Calculated properties

| Formula | Case | Method | Remark | log10 of the equilibrium share of formula units existing as monomer at 100 °C | log10 of the equilibrium share of formula units existing as monomer at 200 °C | log10 of the equilibrium share of formula units existing as monomer at 300 °C | log10 of the equilibrium share of formula units existing as monomer at 400 °C |
|---|---|---|---|---|---|---|---|
| gaseous MoOCl3 | 10 Pa in 100 Pa of N2 | ωB97M(2)//PBE0-D3(BJ) | not checked against measurements; a ground state's spin is unsure | -1.5 | 0.0 | 0.0 | 0.0 |
| gaseous CuCl | 10 Pa partial pressure, N2 buffer gas at 100 Pa | r²SCAN-D4//PBE0-D3(BJ) | not checked against measurements | -21.0 | -14.7 | -10.7 | -7.9 |
| gaseous Al(CH3)3 | 10 Pa partial pressure, N2 buffer gas at 100 Pa | PBE0-D3(BJ) | not checked against measurements | 0.0 | 0.0 | 0.0 | 0.0 |
| gaseous MoI4 | 10 Pa partial pressure, N2 buffer gas at 100 Pa | ωB97M(2)//PBE0-D3(BJ) | not checked against measurements; a ground state's spin is unsure | 0.0 | 0.0 | 0.0 | 0.0 |
| gaseous Nb(CH3O)5 | 10 Pa partial pressure, N2 buffer gas at 100 Pa | PBE0-D3(BJ) | not checked against measurements | -0.9 | 0.0 | 0.0 | 0.0 |
| gaseous TiBr4 | 10 Pa partial pressure, N2 buffer gas at 100 Pa | CCSD(T)//PBE0-D3(BJ) | not checked against measurements | 0.0 | 0.0 | 0.0 | 0.0 |
| gaseous MoOCl4 | 10 Pa partial pressure, N2 buffer gas at 100 Pa | ωB97M-V//PBE0-D3(BJ) | not checked against measurements | 0.0 | 0.0 | 0.0 | 0.0 |
| gaseous ZrI4 | 10 Pa partial pressure, N2 buffer gas at 100 Pa | r²SCAN-D4//PBE0-D3(BJ) | not checked against measurements | 0.0 | 0.0 | 0.0 | 0.0 |